NbP2 (C2/m) (-3% biaxial strain in the (010) plane) was studied in HSE, where its strain energy equals 40.95 meV/atom and its average in-plane stress (tensile positive) equals -13.70 GPa.
Within r²SCAN, CaH6IrNa (#129) (-0.8% isotropic strain within the (001) plane) is found to have a strain energy of 0.492 meV/atom and an average in-plane stress (tensile positive) of -0.765 GPa.